[r2SCAN] Ba2NiCuIn6 in R-3m: field gradient Vzz (Ba) = -5.60 ×10²¹ V/m², field gradient's asymmetry (Ba) = 0.00, quadrupole coupling size (Ba) = 32.0 MHz, highest NQR line (Ba) = 16.0 MHz, field gradient Vzz (Ni) = -1.98 ×10²¹ V/m², field gradient's asymmetry (Ni) = 0.00
[r2SCAN] In2Ag2PdNiZr2 in #115: field gradient Vzz (In) = 1.04 ×10²¹ V/m², field gradient's asymmetry (In) = 0.19, quadrupole coupling size (In) = 19.5 MHz, highest NQR line (In) = 3.23 MHz
[r2SCAN+U] denningite-type MnCuTe4O10: field gradient Vzz (Cu) = -16.3 ×10²¹ V/m², field gradient's asymmetry (Cu) = 0.02, quadrupole coupling size (Cu) = 86.7 MHz, highest NQR line (Cu) = 43.4 MHz, field gradient Vzz (Mn) = -3.42 ×10²¹ V/m², field gradient's asymmetry (Mn) = 0.29
[r2SCAN] ZrAgNaSe3 in #11: field gradient Vzz (Zr) = -3.38 ×10²¹ V/m², field gradient's asymmetry (Zr) = 0.91, quadrupole coupling size (Zr) = 14.4 MHz, highest NQR line (Zr) = 3.86 MHz
[r2SCAN] Zn17HfMg in #160: field gradient Vzz (Mg) = 1.06 ×10²¹ V/m², field gradient's asymmetry (Mg) = 0.00, quadrupole coupling size (Mg) = 5.11 MHz, highest NQR line (Mg) = 1.53 MHz, field gradient Vzz (Hf) = 4.75 ×10²¹ V/m², field gradient's asymmetry (Hf) = 0.00
[r2SCAN+rVV10] Zn2TeSe in #122: field gradient Vzz (Se) = 1.93 ×10²¹ V/m², field gradient's asymmetry (Se) = 0.00
[r2SCAN] RuZnSr2O6 in #14: field gradient Vzz (Sr) = -3.02 ×10²¹ V/m², field gradient's asymmetry (Sr) = 0.66, quadrupole coupling size (Sr) = 22.3 MHz, highest NQR line (Sr) = 3.58 MHz, field gradient Vzz (Zn) = 0.32 ×10²¹ V/m², field gradient's asymmetry (Zn) = 0.24
[r2SCAN] ZnLiNaP2O7 in #20: field gradient Vzz (P) = 5.81 ×10²¹ V/m², field gradient's asymmetry (P) = 0.38
[r2SCAN] BaSn5 in P6/mmm: field gradient Vzz (Ba) = -4.88 ×10²¹ V/m², field gradient's asymmetry (Ba) = 0.00, quadrupole coupling size (Ba) = 27.8 MHz, highest NQR line (Ba) = 13.9 MHz
[r2SCAN+U+rVV10] Cr3NaCs4Br12 in #229: field gradient Vzz (Cs) = 0.27 ×10²¹ V/m², field gradient's asymmetry (Cs) = 0.00, quadrupole coupling size (Cs) = 0.022 MHz, highest NQR line (Cs) = 0.005 MHz, field gradient Vzz (Na) = 0.00 ×10²¹ V/m², field gradient Vzz (Cr) = 2.18 ×10²¹ V/m²
[r2SCAN] Ni2Hf4S in #12: field gradient Vzz (Ni) = 6.80 ×10²¹ V/m², field gradient's asymmetry (Ni) = 0.85, quadrupole coupling size (Ni) = 26.6 MHz, highest NQR line (Ni) = 14.8 MHz, field gradient Vzz (S) = -1.37 ×10²¹ V/m², field gradient's asymmetry (S) = 0.77
[r2SCAN+rVV10] C14H17ClO3S in #4: field gradient Vzz (S) = -28.3 ×10²¹ V/m², field gradient's asymmetry (S) = 0.56, quadrupole coupling size (S) = 47.4 MHz, highest NQR line (S) = 24.9 MHz, field gradient Vzz (Cl) = 34.0 ×10²¹ V/m², field gradient's asymmetry (Cl) = 0.06
[r2SCAN] Ba2Sr(BO3)2 in C2/m: field gradient Vzz (Ba) = 11.0 ×10²¹ V/m², field gradient's asymmetry (Ba) = 0.16, quadrupole coupling size (Ba) = 62.9 MHz, highest NQR line (Ba) = 31.6 MHz, field gradient Vzz (Sr) = -6.42 ×10²¹ V/m², field gradient's asymmetry (Sr) = 0.45
[r2SCAN] Ga8Ni4Mg in #139: field gradient Vzz (Mg) = 0.73 ×10²¹ V/m², field gradient's asymmetry (Mg) = 0.00, quadrupole coupling size (Mg) = 3.49 MHz, highest NQR line (Mg) = 1.05 MHz, field gradient Vzz (Ni) = -2.52 ×10²¹ V/m², field gradient's asymmetry (Ni) = 0.17
[r2SCAN] Ce8Gd2O19 in P-4m2: field gradient Vzz (Gd) = -12.1 ×10²¹ V/m², field gradient's asymmetry (Gd) = 0.37, quadrupole coupling size (Gd) = 370 MHz, highest NQR line (Gd) = 189 MHz
[r2SCAN+rVV10] Y2KI7 in #65: field gradient Vzz (K) = -0.48 ×10²¹ V/m², field gradient's asymmetry (K) = 0.36, quadrupole coupling size (K) = 0.696 MHz, highest NQR line (K) = 0.355 MHz, field gradient Vzz (Y) = 1.42 ×10²¹ V/m², field gradient's asymmetry (Y) = 0.57
[r2SCAN] Cr8InCu3S16 in #160: field gradient Vzz (In) = -0.16 ×10²¹ V/m², field gradient's asymmetry (In) = 0.00, quadrupole coupling size (In) = 2.99 MHz, highest NQR line (In) = 0.499 MHz
[r2SCAN] NbMnPt6 in P4/mmm: field gradient Vzz (Nb) = -0.14 ×10²¹ V/m², field gradient's asymmetry (Nb) = 0.00, quadrupole coupling size (Nb) = 1.06 MHz, highest NQR line (Nb) = 0.176 MHz, field gradient Vzz (Mn) = 0.99 ×10²¹ V/m², field gradient's asymmetry (Mn) = 0.00
[r2SCAN] InLa2 in #63: field gradient Vzz (In) = 13.1 ×10²¹ V/m², field gradient's asymmetry (In) = 0.33, quadrupole coupling size (In) = 244 MHz, highest NQR line (In) = 40.3 MHz
[r2SCAN+rVV10] Bi3CuTb5 in #189: field gradient Vzz (Cu) = -5.38 ×10²¹ V/m², field gradient's asymmetry (Cu) = 0.06, quadrupole coupling size (Cu) = 28.6 MHz, highest NQR line (Cu) = 14.3 MHz
[r2SCAN] SnIn2Rh in #63: field gradient Vzz (Sn) = 23.6 ×10²¹ V/m², field gradient's asymmetry (Sn) = 0.62
[r2SCAN] Fe2AsS3 in #6: field gradient Vzz (As) = 21.9 ×10²¹ V/m², field gradient's asymmetry (As) = 0.71, quadrupole coupling size (As) = 165 MHz, highest NQR line (As) = 89.0 MHz
[r2SCAN] Zr2FePd9 in P4/mmm: field gradient Vzz (Zr) = -0.05 ×10²¹ V/m², field gradient's asymmetry (Zr) = 0.33, quadrupole coupling size (Zr) = 0.216 MHz, highest NQR line (Zr) = 0.063 MHz, field gradient Vzz (Fe) = -0.62 ×10²¹ V/m², field gradient's asymmetry (Fe) = 0.27
[r2SCAN] AlCu3Ti2 in #194: field gradient Vzz (Ti) = 0.17 ×10²¹ V/m², field gradient's asymmetry (Ti) = 0.00, quadrupole coupling size (Ti) = 1.03 MHz, highest NQR line (Ti) = 0.221 MHz, field gradient Vzz (Cu) = 0.89 ×10²¹ V/m², field gradient's asymmetry (Cu) = 0.43
[r2SCAN] MgAgAu6 in P-6m2: field gradient Vzz (Mg) = -0.16 ×10²¹ V/m², field gradient's asymmetry (Mg) = 0.00, quadrupole coupling size (Mg) = 0.791 MHz, highest NQR line (Mg) = 0.237 MHz
[r2SCAN] Ta4Ag2O11 in #167: field gradient Vzz (Ag) = 2.12 ×10²¹ V/m², field gradient's asymmetry (Ag) = 0.00
[r2SCAN] Cu2LiSe2 in #164: field gradient Vzz (Li) = 0.00 ×10²¹ V/m², field gradient Vzz (Cu) = 0.55 ×10²¹ V/m², field gradient's asymmetry (Cu) = 0.00, quadrupole coupling size (Cu) = 2.94 MHz, highest NQR line (Cu) = 1.47 MHz, field gradient Vzz (Se) = -2.81 ×10²¹ V/m²
[r2SCAN] GaZnPtMn in #119: field gradient Vzz (Mn) = 6.70 ×10²¹ V/m², field gradient's asymmetry (Mn) = 0.00, quadrupole coupling size (Mn) = 53.5 MHz, highest NQR line (Mn) = 16.0 MHz, field gradient Vzz (Zn) = -2.46 ×10²¹ V/m², field gradient's asymmetry (Zn) = 0.00
[r2SCAN] InRhAu2 in #123: field gradient Vzz (Rh) = -5.83 ×10²¹ V/m², field gradient's asymmetry (Rh) = 0.02, field gradient Vzz (In) = 8.13 ×10²¹ V/m², field gradient's asymmetry (In) = 0.00, quadrupole coupling size (In) = 152 MHz, highest NQR line (In) = 25.3 MHz
[r2SCAN+rVV10] C5H4Cl2Cu3N3 in #11: field gradient Vzz (Cl) = 4.21 ×10²¹ V/m², field gradient's asymmetry (Cl) = 0.26, quadrupole coupling size (Cl) = 8.32 MHz, highest NQR line (Cl) = 4.21 MHz
[r2SCAN+rVV10] SnLiSbCl6 in #149: field gradient Vzz (Sb) = 1.20 ×10²¹ V/m², field gradient's asymmetry (Sb) = 0.00, quadrupole coupling size (Sb) = 15.7 MHz, highest NQR line (Sb) = 4.71 MHz, field gradient Vzz (Cl) = 11.1 ×10²¹ V/m², field gradient's asymmetry (Cl) = 0.67
[r2SCAN+rVV10] GaAgCl5 in #15: field gradient Vzz (Ag) = -5.79 ×10²¹ V/m², field gradient's asymmetry (Ag) = 0.21, field gradient Vzz (Ga) = -4.54 ×10²¹ V/m², field gradient's asymmetry (Ga) = 0.39, quadrupole coupling size (Ga) = 18.8 MHz, highest NQR line (Ga) = 9.62 MHz